DFT results

Crystal	Space group	Case	Theory	Calculated bandgap energy [eV]
Sr-La-Cu compound SrLa₂Cu₆	-	(101̄0) slab, approximately 13 Å in thickness, {11-20}-oriented in the parent hexagonal frame, nickel in place of the outermost copper	HSE	0.00
Mg5Ag6Pb	C2/m	-	HSE	0.00
rhombohedral Ag-Cu compound Ag₅Cu₃	No. 160	-	EV93	0.00
(101̄1)-oriented rhombohedral Mg-Zr compound Mg₃Zr₂ surface	No. 166	slab thickness = 11.0 Å	r²SCAN	0.00